Computed values

Crystal	Space group	Functional	Surface energy [J/m^2]
Tl2Sr2O5(131) surface	#36	r2SCAN	0.65
InSbSe3(001) surface	#62	r²SCAN+rVV10	0.19